DFT results

Crystal, System, Method, Remark, Shortest Co-Co distance in the cluster [angstrom], Shortest bond length to surface O [angstrom], "net atomic charge summed over the cluster, Bader method [e]", Total Hirshfeld spin moment of the cluster [μ_B], "Metal–support adhesion energy of the whole cluster, with the free cluster held in its adsorbed shape (positive if bound) [eV]"
Co_4/α-MoO3(010) (clean surface), most favorable lying-down configuration, r2SCAN+rVV10, may include a change of the surface itself; an atom lies within the surface; the flat form isn't level, 2.35, 1.81, 3.60, 6.7, 10.70
"3-atom Co cluster supported on TiN(111), where a full O layer sits in the lattice sites of the next N layer and one O in three bears H", most stable three-dimensional or standing geometry, r2SCAN+rVV10, an idealized termination, 2.23, 1.98, 0.88, 6.0, 2.98